formula  space group  case  method  computed band gap [eV]
ZnSiPSb  Cc  +0.75% biaxial strain in the (001) plane  HSE  1.39